Computed values

Within PBEsol on r2SCAN geometries, K substituting for Zr in ZrSi₂ (zirconium disilicide) (space group Cmcm) (chemical potentials bounded by the elemental phases or spontaneous vacancy formation, competing compounds not considered) (remark: not checked against measurements) is found to have a dissolution energy of K from bulk K (Zr-rich) of 5.07 eV and a dissolution energy of K from bulk K (Si-rich) of 2.79 eV.
Within r2SCAN, Ir substituting for Al in Ta₂AlC (space group P6₃/mmc) (remark: not checked against measurements) is found to have an Ir impurity formation energy, referenced to bulk Ir and bulk Al of 0.28 eV.